DFT results

| Crystal | Case | Theory | Remark | Anharmonic vibrational frequency in the Morse approximation [1/cm] |
|---|---|---|---|---|
| a-SiO₂ with 4.1 surface OH sites per nm² | band of the O-H stretch of weakly hydrogen-bonded OH bonded to Si (one mode per cell) at the reacting site after the step O-H* + O-Ru(EtCp)* → (O)2Ru* + EtCpH (earlier: Ru(EtCp)(dmpd) binds at O-H and loses dmpd as Hdmpd; dmpd = 2,4-dimethylpentadienyl), supercell cross-section 1.5 nm² | r2SCAN+rVV10 | such values missed their lab check in r2SCAN+rVV10; one small patch, and a learned potential made the glass; the product may have lower forms; rough for a hydrogen-bonded group | 3601 |